Calculated properties

r2SCAN-D4/SMD//B3LYP-D4 gives Si–O bond scission in Si(CH3)(OH)2-OH, a molecular model of low-k organosilicate glass, via acidic hydrolysis with H3O⁺ in water (with 3 extra explicit water molecules and 1 M etchant, via an associative route) (remark: this method missed its lab check; probably too high, as the hydronium must stay beside the bond) a G_rel of the reactant complex (RC) at 25 °C, with the infinitely separated reactants set to zero of 17.2 kJ mol⁻¹, a ΔG(INT) vs. separated reactants (adduct, 25 °C) of 75.1 kJ mol⁻¹ and a free energy of the product complex with respect to the isolated reactants at 25 °C of 20.9 kJ mol⁻¹.

HSE06 predicts that interstitial H (charge 0; as H on metal; nearest metals Zn at 1.8 Å, Ga at 2.6 Å, Ga at 2.7 Å, Ga at 2.8 Å and Ga at 2.9 Å) in amorphous gallium-zinc oxide (1:1 Ga:Zn) (remark: not checked against measurements; a learned potential made the glass) has an energy relative to the average of the two neighboring charge states, positive if this configuration is never stable, with only the hydride counted at -1 of 1.90 eV.

r2SCAN gives an O atom (neighbours Ga at 1.87 Å (which has 3 O), Zn at 2.08 Å (4 O), In at 2.17 Å (5 O), Ga at 2.29 Å (5 O); 2.87 Å from the defect) at an O vacancy holding two H (charge 0; as two H on metals; the missing O was bonded to 3 Ga; nearest metals Ga at 2.1 Å, Ga at 2.3 Å, Ga at 2.9 Å, Zn at 3.0 Å and Ga at 3.2 Å) in amorphous In-Ga-Zn oxide (In:Ga:Zn = 1:4:1) (remark: such values missed their lab check; a learned potential made the glass; includes a lasting rearrangement of the glass) a ¹⁷O QCC (C_Q) of 2.83 MHz and an asymmetry parameter η of the electric field gradient tensor of 0.40.

rev-vdW-DF2//r2SCAN+rVV10 gives the etch step *Al + *NH2 + HCl(g) → *Al-Cl + NH3(g) (HCl turning NH2 into NH3; once the site has reacted with 1 HCl) on OH/H-terminated AlN(10-10) (one OH per surface Al, one H per surface N) (cell area 0.93 nm²) (remark: not checked against measurements; includes the relief of any strain from the step before; other bonds change too; the surface is metastable, as it has a lower form) an energy of reaction for infinitely separated reactants and products of -0.05 eV and an energy change on forming the adsorbed products from the separated reactants of -0.21 eV.